Computed values

Formula  Symmetry  Method  Remark  Magnetic moment [Bohr magnetons per atom]  experimental value
gadolinium oxide  Ia-3  PBE+D3  -  0.0  -
Mn3Sm2Sb4S12  C2/m  optB88-vdW  in its own antiferromagnetic order; 4f moments left out  0.0  -
hexagonal palladium silicide  -  OFR2  -  0.0  -
GaV4S8  F-43m  r²SCANh  -  0.5  saturation moment per atom = 0.062 μB